Computed values

When Co on Al's site in wurtzite AlN in P63mc (neutral, 4 unpaired electrons, 1e20 defects/cm³, averaged over directions) is calculated with r²SCAN + T-matrix and Boltzmann transport (remark: this method missed its lab check; leaves out scattering by the defect's spin or reorientation), the lattice thermal conductivity at 300 K (free paths limited by boundaries to 20 nm) is 29.8 W/(m K), the lattice thermal conductivity at 300 K (free paths limited by boundaries to 100 nm) is 62.6 W/(m K) and the lattice thermal conductivity at 300 K (free paths limited by boundaries to 1000 nm) is 106 W/(m K).
We ran LAK + Boltzmann transport with a constant relaxation time on dizirconium silicide in I4/mcm (DFT-r2SCAN optimised crystal structure) (remark: the same calculation in r2SCAN missed its lab check on Hall coefficients for a constant mean free path; a component's sign depends on the scattering that is assumed; so anisotropic that a polycrystal's value can lie far from the mean) and found that its ordinary weak-field Hall coefficient at 295 K (negative if electron-like) (field along a) is 1.19 ×10⁻¹⁰ m³/C, its ordinary weak-field Hall coefficient at 295 K (negative if electron-like) (field along c) is 19.4 ×10⁻¹⁰ m³/C and its ordinary weak-field Hall coefficient at 295 K (negative if electron-like) (averaged over directions) is 7.26 ×10⁻¹⁰ m³/C.
We ran LAK on r²SCAN geometries on an H atom (neighbours Ga at 1.60 Å (which has 4 O); nearest O at 2.48 and 2.48 Å) at an O vacancy holding two H (charge 0; as two H on metals; the missing O was bonded to 3 Ga; nearest metals Ga at 1.6 Å, Ga at 2.1 Å, Ga at 2.8 Å, Ga at 2.9 Å and Zn at 3.3 Å) in amorphous InGaZnO4 (cooled at 3 K/ps) (remark: such values missed their lab check, which had only other elements; a learned potential made the glass; includes a lasting rearrangement of the glass) and found that its quadrupole coupling C_Q of ²H is 0.063 MHz and its field-gradient asymmetry η is 0.30.
We ran rev-vdW-DF2 on the band of the Si-O stretch of OH bonded to Si (mixed with the motion of the slab's own bonds; 4 modes per cell) at the reacting site before the step O-H* + Hf(NEtMe)4 → O-Hf(NEtMe)3* + HNEtMe on a-SiO2 (4.1 OH/nm²) (simulation cell of 1.5 nm²) (remark: such values missed their lab check in r2SCAN+rVV10; one small patch, and a learned potential made the glass) and found that its harmonic wavenumber (intensity-weighted mean) is 935 cm-1.